DFT results

Formula  System  Functional  Remark  Ca-43 hyperfine principal value with the smallest modulus [MHz]  Ca-43 hyperfine principal value with the intermediate modulus [MHz]  Ca-43 hyperfine principal value with the largest modulus [MHz]
corundum (Al2O3)  complex formed by a Ca substitutional on Al and a C substitutional on Al, charge +1, spin 1/2, about C1 symmetry, nucleus: Ca with 6 O at 2.08 to 2.34 Å, part of the defect, 2.08 Å from the atom with the most spin  HSE  a lower, rearranged state exists; the isotropic part lacks core polarization  -13.1  -13.2  -26.3